At the HSE06 ΔSCF on r2SCAN+rVV10 geometries level, an N atom (in C12H31MoN4; bonded to H, C and Mo; accepting an H bond from O) of the adsorbed product of the step O-H* + Mo(NtBu)2(NMe2)2 → O-Mo(NtBu)(NHtBu)(NMe2)2* on α-cristobalite SiO2(101) with 4.9 single silanols per nm² (coverage 0.61 per nm²) (remark: its lab check passed, but had no case like this; the product may have lower forms) shows a core-level N 1s binding energy (from the vacuum level of the adsorbate-free surface, calibrated to one measured line) of 403.11 eV. According to PBEsol ΔSCF on r2SCAN+rVV10 geometries, an N atom (in C9H24HfN3; bonded to 2 C and Hf) of the adsorbed product of the step Hf(NEtMe)4 → Hf(NEtMe)3* + NEtMe* on bare β-Si3N4(0001) (coverage 0.67 per nm²) (remark: its lab check passed, but had no case like this; the surface is metastable, as it has a lower form; the product may have lower forms) has a core-level N 1s binding energy (from the vacuum level of the adsorbate-free surface, calibrated to one measured line) of 404.66 eV and a core-level N 1s binding-energy shift (relative to the substrate's own line) of 1.84 eV.